DFT results

At the PBE level, VPdNi$_2$Ge$_2$ in P4mm, #99 shows a DOS within ~0.4 eV of E$_F$ of 0.893 states/eV per atom.
According to LDA, SnPbSi$_4$C$_3$Ge$_3$ in Cm, #8 has a DOS within ~0.4 eV of E$_F$ of 0.246 states/eV per atom.